the transition state of the gas-phase protolysis SiH3N(CH3)2 + CH3SH → SiH3SCH3 + HN(CH3)2, singlet path by ωB97X-D3(BJ) => length of the Si-N bond being cleaved 1.83 Å, Mayer bond index of the breaking Si···N bond 0.82, length of the H-S bond being cleaved 1.76 Å, Mayer bond index of the breaking H···S bond 0.52, d(Si–S) of the forming bond 2.93 Å, forming-bond Si-S Mayer BO 0.32
4H-silicon carbide, defect pair of a B-for-C substitution and a Mg-for-Si substitution, at the h site of Si and the k site of C, spin moment 1 μB in charge state 0 and 0 μB in charge state -1 by hybrid DFT (HSE06) (remark: one charge is never the lowest (negative U); such energies were too low in their lab check) => vertical emission energy for recombination of a conduction band electron with the defect in charge state 0 2.13 eV, vertical electron photoionization energy of the defect in charge state -1 2.77 eV, vertical PL energy, valence band hole captured by the defect at q = -1 0.37 eV, vertical valence-band-to-defect transition energy, initial charge 0 1.01 eV